First-principles data

BiOF in P4mm by DFT (PBE) => magnetic moment 0.00 μB/atom
TlAg₃O₃ in R3̄c, rhombohedral by r2SCAN meta-GGA => magnetic moment 0.00 μB/atom